Simulation summary

crystal	symmetry	method	ΔEf [eV/atom]
CaAu5	P6/mmm	r2SCAN	-0.4